With PBEsol, we obtain for the (11-20) surface of In2Al2P3As (P3m1) (10.1 Å film) an electron affinity χ of 3.95 eV.
With r2SCAN+rVV10, we obtain for $\mathrm{Mn_{In}}$ in zinc blende indium(III) arsenide (F$\bar{4}$3m) (Mn doping level: 12.5%) a total spin moment per cell of 4 μ_B and a max. atomic spin moment m$_{s}$ of 4.098 μ_B.